## La6Ir3Pd in P21/m
DFT-r2SCAN results
ρλ figure of merit along the worst transport axis: 39.9 ×10⁻¹⁶ Ω m²

## C13H11N3O2 in P-1
r²SCAN+rVV10 shifted to the HSE06 gap results
refractive index n at 30° from [100] (λ = 589 nm): 1.53
refractive index n along b* at 589 nm: 2.08
589 nm refractive index for polarization 44° off the c-axis: 2.30

## RbAgPaSe3 in Cmcm
r²SCAN+rVV10 results
abs(m_spin) on Pa (SOC): 0.91 Bohr magnetons

## K2Cd2Si2O7 in P-31m
DFT-r2SCAN results
valence-band hole effective mass within the ab plane: 1.7 m_e
hole mass parallel to the c-axis: 17 m_e